Simulation summary

- OH-terminated amorphous SiO$_{2}$ (4.1 OH nm⁻²), Mo(CO)6 adsorbed on a full inhibitor layer of methanesulfonic acid (bound by MeSO3H + OH* → CH3SO3* + H2O; 3.4 per nm²), cell footprint 1.45 nm²: transition-state theory on rev-vdW-DF2//r2SCAN+rVV10 (remark: not checked against measurements; one patch of a glass that a learned potential made; the slab has a lower form; with estimated vibrations) Arrhenius desorption activation energy of the intact molecule at 250 °C 0.37 eV, lg(k$_{des}$/s⁻¹), molecular desorption, T = 150 °C 12.0, lg(k$_{des}$/s⁻¹), molecular desorption, T = 250 °C 12.8
- Ru (0001), bare, dicarbonyl(methylcyclopentadienyl)(nitrosyl)molybdenum adsorbed, cell footprint 1.01 nm²: transition-state theory on r2SCAN+rVV10 Arrhenius desorption activation energy of the intact molecule at 250 °C 4.99 eV, log10 of the prefactor of molecular desorption in s⁻¹ at 250 °C 21.3, lg(k$_{des}$/s⁻¹), molecular desorption, T = 150 °C -38.1, lg(k$_{des}$/s⁻¹), molecular desorption, T = 250 °C -26.7, lg(k$_{des}$/s⁻¹), molecular desorption, T = 350 °C -19.0, lg(k$_{des}$/s⁻¹), molecular desorption, T = 450 °C -13.5
- W (110), bare, (cyclopentadienyl)tris(dimethylamido)hafnium adsorbed on a full inhibitor layer of pyrrole (bound by pyrrole → C4H4N* + ½ H2; 4.7 per nm²), less one molecule per cell,, cell footprint 1.48 nm²: transition-state theory on r2SCAN+rVV10 (remark: not checked against measurements; with estimated vibrations) Arrhenius desorption activation energy of the intact molecule at 250 °C 1.07 eV, log10 of the prefactor of molecular desorption in s⁻¹ at 250 °C 19.1, lg(k$_{des}$/s⁻¹), molecular desorption, T = 150 °C 6.3, lg(k$_{des}$/s⁻¹), molecular desorption, T = 250 °C 8.8, lg(k$_{des}$/s⁻¹), molecular desorption, T = 350 °C 10.4
- β-Si3N4(0001) with 6.0 OH and 6.0 NH per nm², tetrakis(tert-butoxo)hafnium adsorbed, 1.50 nm² cell: transition-state theory on optB88-vdW//r2SCAN+rVV10 (remark: not checked against measurements; the slab has a lower form) Arrhenius desorption activation energy of the intact molecule at 250 °C 1.25 eV, lg(k$_{des}$/s⁻¹), molecular desorption, T = 150 °C 6.4, lg(k$_{des}$/s⁻¹), molecular desorption, T = 250 °C 9.2, lg(k$_{des}$/s⁻¹), molecular desorption, T = 350 °C 11.2, lg(k$_{des}$/s⁻¹), molecular desorption, T = 450 °C 12.5
- Mo (110), bare, MoCl5 adsorbed on a full inhibitor layer of 1-octanethiol (bound by OctSH → C8H17S* + ½ H2; 5.9 per nm²), cell footprint 1.54 nm²: transition-state theory on rev-vdW-DF2//r2SCAN+rVV10 (remark: not checked against measurements; the adsorbed precursor is ionized, so this holds only at about one per cell; with estimated vibrations) Arrhenius desorption activation energy of the intact molecule at 400 °C 0.86 eV, lg(k$_{des}$/s⁻¹), molecular desorption, T = 250 °C 8.5, lg(k$_{des}$/s⁻¹), molecular desorption, T = 400 °C 10.4, lg(k$_{des}$/s⁻¹), molecular desorption, T = 550 °C 11.5
- OH-terminated amorphous HfO$_{2}$ (6.7 OH nm⁻²), HCOOH adsorbed, cell footprint 1.19 nm²: transition-state theory on optB88-vdW//r2SCAN+rVV10 (remark: not checked against measurements; one patch of a glass that a learned potential made) Arrhenius desorption activation energy of the intact molecule at 250 °C 1.12 eV, lg(k$_{des}$/s⁻¹), molecular desorption, T = 150 °C 3.9, lg(k$_{des}$/s⁻¹), molecular desorption, T = 250 °C 6.5, lg(k$_{des}$/s⁻¹), molecular desorption, T = 350 °C 8.2, lg(k$_{des}$/s⁻¹), molecular desorption, T = 450 °C 9.4
- TiN(111), with a full layer of O in the places of the next N, and H on one O in three, carrying the product of Mo(CO)6 → Mo(CO)5* + CO, H2 adsorbed, cell footprint 0.93 nm²: transition-state theory on r2SCAN+rVV10 (remark: not checked against measurements; the precursor's own reaction is doubtful) Arrhenius desorption activation energy of the intact molecule at 250 °C 0.02 eV, log10 of the prefactor of molecular desorption in s⁻¹ at 250 °C 13.2, lg(k$_{des}$/s⁻¹), molecular desorption, T = 250 °C 13.0, lg(k$_{des}$/s⁻¹), molecular desorption, T = 350 °C 13.0, lg(k$_{des}$/s⁻¹), molecular desorption, T = 450 °C 13.0
- OH-terminated amorphous Al$_{2}$O$_{3}$ (7.2 OH nm⁻²), tricarbonyl(cycloheptatriene)molybdenum adsorbed on a full inhibitor layer of (dimethylamino)trimethylsilane (bound by SiMe3(NMe2) + H* → SiC3H9* + C2H7N; 2.7 per nm²), cell footprint 1.11 nm²: transition-state theory on r2SCAN+rVV10 (remark: not checked against measurements; one patch of a glass that a learned potential made; the slab has a lower form; with estimated vibrations) Arrhenius desorption activation energy of the intact molecule at 250 °C 0.72 eV, log10 of the prefactor of molecular desorption in s⁻¹ at 250 °C 17.9, lg(k$_{des}$/s⁻¹), molecular desorption, T = 150 °C 9.4, lg(k$_{des}$/s⁻¹), molecular desorption, T = 250 °C 11.0, lg(k$_{des}$/s⁻¹), molecular desorption, T = 350 °C 12.1
- bare Cu(111), pyridine adsorbed, 0.88 nm² cell: transition-state theory on r2SCAN+rVV10 Arrhenius desorption activation energy of the intact molecule at 250 °C 0.86 eV, log10 of the prefactor of molecular desorption in s⁻¹ at 250 °C 16.4, lg(k$_{des}$/s⁻¹), molecular desorption, T = 150 °C 6.1, lg(k$_{des}$/s⁻¹), molecular desorption, T = 250 °C 8.1, lg(k$_{des}$/s⁻¹), molecular desorption, T = 350 °C 9.4, lg(k$_{des}$/s⁻¹), molecular desorption, T = 450 °C 10.4